{"formula": "PbOs₂O₆", "sg": "P-31m", "xc": "r2SCAN", "heat of formation [eV/atom]": -1.16}
{"formula": "MnFe₂Al₂", "sg": "I4mm", "xc": "r2SCAN", "heat of formation [eV/atom]": -0.17}
{"formula": "FeInO₃", "sg": "Pna2₁", "xc": "r2SCAN", "heat of formation [eV/atom]": -1.70}
{"formula": "Ni₄Pd₄Cu", "sg": "I4mm", "xc": "r2SCAN", "heat of formation [eV/atom]": 0.00}